wurtzite AlN (space group #186), point defect Y$_{Al}$, isotropic average, with 1e20 neutral defects per cm³ by HSE06 (partly with r2SCAN force constants) + T-matrix and Boltzmann transport (remark: the same calculation in r2SCAN missed its lab check) => κ$_{lat}$(200 K) 183 W/m-K, κ$_{lat}$(400 K) 106 W/m-K, κ$_{lat}$(600 K) 76.1 W/m-K
hydrolysis of the Si–H bond of SiH$_{2}$F-H in water, +3 explicit H2O, pure H2O, associative by r2SCAN-D4/SMD//B3LYP-D4 (remark: this method missed its lab check; no saddle was found, so a constrained structure stands in for it; in ωB97M-V/SMD it lies below a neighboring minimum, so is no barrier from that side) => free energy of the Si–O bond-forming transition state TS1 relative to the isolated reactants at 25 °C 17.9 kJ mol⁻¹
the gas-phase dissociation CH3C≡CH → CH3CC + H, parent molecule: propyne by PBE0-D3(BJ)//ωB97X-D3(BJ) (remark: not checked against measurements) => BDE(0 K) 5.63 eV
Si–Ge bond-breaking reaction of the SiGe model cluster Si(GeH$_{3}$)(OH)$_{2}$-GeH$_{3}$ with HF and HCl in water, 1 M pre-complexed etchant, +3 explicit H2O, associative route by LC-ωPBE-D3(BJ)/SMD//B3LYP-D4 (remark: this method missed its lab check) => Gibbs free energy of association of the separated reactants into the reactant complex at 25 °C 19.6 kJ mol⁻¹, Gibbs energy of activation for TS1 measured from the separated reactants (Si-F formation and H transfer, 25 °C) 74.0 kJ mol⁻¹, Gibbs free energy at 25 °C of adduct intermediate Int1 referenced to the infinitely separated reactants 69.2 kJ mol⁻¹, ΔG‡(TS2) with respect to the separated reactants for Si–Ge bond scission at 25 °C 93.9 kJ mol⁻¹, ΔG(IM2) relative to isolated reactants (bond cleaved, new group on central atom, T = 25 °C) 80.9 kJ mol⁻¹, Gibbs free energy change from the separated reactants to the product complex at 25 °C -87.5 kJ mol⁻¹
first transition state in the aqueous cleavage of the P-O bond of PO(OH)2-OSi(OH)3 (a cluster model of phosphosilicate glass) by HF2⁻, 3 further explicit waters, etchant at 1 mol/L, associative path; at this point: P-F forms and H transfer by B3LYP-D4/C-PCM => d(P–O) for the bond to the leaving group 1.625 Å, imaginary frequency (absolute value) 222 cm^-1, d(P–F) of the forming bond 2.103 Å, angle between the incoming and leaving groups at the reaction center 170 °
clean monoclinic HfO$_{2}$($\bar{1}$11) surface, reaction Hf(SCH3)3* + CH3SH(g) → Hf(SCH3)4* + H* (on O) at a top Hf atom (originally bonded to 6 O), 1.31 nm^2 surface supercell by HSE06-D3(BJ)//r2SCAN+rVV10 (remark: not checked against measurements; a state may be metastable; the last uptake includes an O atom's return to its site) => ligand uptake energy (negative = exothermic) -0.76 eV
solid CuCl$_{2}$ (space group C2/m), etch reaction CuCl2(s) + 2 N2H4(g) → CuCl2(N2H4)2(g) by rev-vdW-DF2//r2SCAN+rVV10 (remark: only r2SCAN+rVV10 has a lab check's verdict) => overall ΔE per removed atom -0.71 eV
bare Rh(111), O atom (in CO; bonded to C) of the adsorbed product of the step W(CO)5* → W(CO)4* + CO* (earlier: W(CO)6 dissociates at its bond to CO), coverage 1.01 per nm² by r2SCAN ΔSCF on r2SCAN+rVV10 geometries (remark: its lab check passed, but had no case like this; the product may have lower forms) => O 1s core-level binding energy (CLBE, Fermi-level reference, aligned to one measured peak) 530.34 eV
gas-phase reaction InMe2(CF3) → InMe2 + CF3 by CCSD(T)//PBE0-D3(BJ) (remark: not checked against measurements) => enthalpy of bond dissociation at 298 K 273.4 kJ mol⁻¹
chlorine–molybdenum neutral-atom pair in isolation, ΔE = E$_{pair}$ − ΣE_atom, lowest electronic state identified by scalar-relativistic LDA (remark: not checked against measurements) => interaction potential at an internuclear distance of 0.6 Å 750.7 eV, interaction potential at an internuclear distance of 0.7 Å 460.3 eV, interaction potential at an internuclear distance of 0.8 Å 288.5 eV, interaction potential at an internuclear distance of 0.9 Å 179.3 eV, interaction potential at an internuclear distance of 1 Å 111.1 eV, interaction potential at an internuclear distance of 1.1 Å 70.49 eV
Si(100)-(2×1) surface with one OH and one H per dimer and all OH groups aligned on one side of the row, reaction O-H* + SiMe3(NMe2) → O-SiMe3* + HNMe2 (SiMe3(NMe2) = (dimethylamino)trimethylsilane), 1.18 nm² surface unit cell, gas-phase pressure of 10 Pa by transition-state theory on HSE06-D3(BJ)//r2SCAN+rVV10 (remark: r2SCAN+rVV10 missed its lab check on sticking probabilities) => activation energy for reaction out of the adsorbed state from the Arrhenius equation at 250 °C 0.67 eV, log10 of the rate constant from the adsorbed state in s⁻¹ at 250 °C 4.9, log10 k$_{r}$ (reverse reaction, k$_{r}$ in s⁻¹) at 250 °C -1.5, log10 of the reaction probability at 250 °C -5.7
H$_{2}$SO$_{4}$-assisted Si-O hydrolysis step in aqueous etching of SiO$_{2}$ (modeled by the Si(OH)$_{3}$-OSiH$_{3}$ cluster), 1 M pre-complexed etchant, +3 explicit H2O, associative route by ωB97M-V/SMD//B3LYP-D4 (remark: this method missed its lab check) => in vacuo electronic energy contribution to the free energy of activation at 25 °C -58.5 kJ mol⁻¹, continuum solvation correction ΔΔG_solv to the free-energy barrier at 25 °C 65.4 kJ mol⁻¹, ΔZPE term of the free-energy barrier ΔG‡ at 25 °C 10.3 kJ mol⁻¹, ΔH$_{therm}$ contribution to ΔG‡(25 °C) -1.4 kJ mol⁻¹, −TΔ‡S (25 °C) 56.8 kJ mol⁻¹
aqueous-phase scission of the silicon–oxygen bond in Si(OSiH$_{3}$)$_{2}$(OH)-OSiH$_{3}$ (a molecular model for SiO$_{2}$) by the HF$_{2}$⁻ ion, associative pathway, 3 additional explicit waters, etchant concentration 1 mol/L by PBE0-D3(BJ)/SMD//B3LYP-D4 (remark: this method missed its lab check) => Gibbs free energy of association of the separated reactants into the reactant complex at 25 °C 19.9 kJ mol⁻¹, ΔG(separated reactants → TS1) for Si-F formation with 2 H transfers at 25 °C 53.0 kJ mol⁻¹, Gibbs free energy at 25 °C of adduct intermediate Int1 referenced to the infinitely separated reactants 39.5 kJ mol⁻¹, Gibbs energy ΔG of transition state 2 (transfer of hydrogen) relative to the infinitely separated reactants at 25 °C 48.2 kJ mol⁻¹, G$_{rel}$ of intermediate 2 (adduct, 25 °C, reference: reactants at infinite separation) 44.9 kJ mol⁻¹, G(TS3, Si-O breaking) − ΣG(isolated reactants) at 25 °C 52.9 kJ mol⁻¹
clean RuAl(110) slab, N atom (in C2H7NSi; bonded to 2 C and Si, and to Al of the surface) of reacted SiH3(NMe2) (split into C2H7NSi (on Al and Ru) and 2 × H (on Ru)), adsorbate coverage of 1.00 per nm² by PBEsol ΔSCF on r2SCAN+rVV10 geometries (remark: its lab check passed, but had no case like this; other products may be lower) => N 1s core-level binding energy (CLBE, Fermi-level reference, aligned to one measured peak) 398.61 eV
protolytic elimination of H$_{2}$ from SiHCl$_{3}$ + CH$_{3}$CH(CH$_{3}$)OH to form SiCl$_{3}$OCH(CH$_{3}$)$_{2}$ in the gas phase by transition-state theory with Eckart tunneling on ωB97M-V//ωB97X-D3(BJ) (remark: this method missed its lab check on rates) => log10 of the reaction efficiency k/k$_{coll}$ at 100 °C in the high-pressure limit -20.7, log10 of the reaction efficiency k/k$_{coll}$ at 200 °C in the high-pressure limit -17.8, log10 of the reaction efficiency k/k$_{coll}$ at 300 °C in the high-pressure limit -15.8, log10 of the reaction efficiency k/k$_{coll}$ at 400 °C in the high-pressure limit -14.4
Pca21 Hf$_{0.5}$Zr$_{0.5}$O$_{2}$(001) capacitor with LaO-terminated LaNiO$_{3}$(001) electrodes under short-circuit boundary conditions, 8 cation planes thick, ordered alloy, cubic perovskite LaNiO3 strained to fit the film, abrupt single-domain model, polarization counted from cubic fluorite by r2SCAN+rVV10 (remark: not checked against measurements; the electrode is strained by up to 6.2%; an electrode reconstructed) => E$_{⊥}$ in the film (normal to the film plane, negative if opposing P) -1.9 MV/cm